First-principles data

compound	case	method	remark	ground-state partial charge on Hf from Bader analysis [e]	Bader charge of Hf with the core hole (hole charge included) [e]	range of initial-state Hf 4f7/2 core-level shifts among like atoms (max − min) [eV]
clean a-HfO2 slab	surface Hf atom (bonded to 5 O; 1.9 Å below the surface's top heavy atom; one of 3 alike)	r2SCAN on r2SCAN+rVV10 geometries	one small patch, and a learned potential made the glass	2.57	2.72	0.56